A film, in (001) orientation, of osmium diselenide (~9 Å thick, outermost Se replaced by Te) was studied in DFT-r2SCAN, where its IP equals 4.7 eV.
Within DFT-PBE, rhombohedral sodium bismuth sulfide(11-20) [R-3m] (d_slab = 4.0 Å) is found to have an IP of 4.8 eV.